Q: What does r²SCAN give for RhRuZr₂ [Fm3̄m, No. 225]?
A: The ΔE_f is -0.7 eV atom⁻¹.

Q: What does HSE06 give for Ba₃Cr₂S₆ [R3̄c, No. 167]?
A: The computed energy gap is 2.1 eV.

Task: estimate the r²SCAN result for the (12-32) surface of Ca2Pd3Cu [R-3m].
Answer: workfunction 3.4 eV

Task: estimate the HSE06 (on a learned potential's structures, which DFT didn't relax again where its forces were small, with any size correction from that potential's own relaxations, and in HSE06's lattice) result for CaFeReO6 [Pc].
Answer: E_m (H_i, lowest-barrier path, HSE06) 1.30 eV